DFT results

formula  method  remark  energy barrier for the surface reaction from the adsorbed initial state [eV]
the reaction AlH(N(CH3)2)* → AlH* + N(CH3)2* on Al/Rh-terminated RhAl(110)  rev-vdW-DF2  this method missed its lab check  0.94